crystal; system; functional; shortest Ti–S bond length, q = +2 [angstrom]; Ti displacement from the ideal lattice site, charge state +2 [angstrom]; shortest Ti–S bond length, q = +1 [angstrom]; Ti displacement from the ideal lattice site, charge state +1 [angstrom]; shortest Ti–S bond length, q = 0 [angstrom]; Ti displacement from the ideal lattice site, charge state 0 [angstrom]
cubic zinc sulphide; substitutional Ti on the Zn site (TiZn); HSE06 hybrid DFT; 2.28; 0.05; 2.35; 0.06; 2.42; 0.03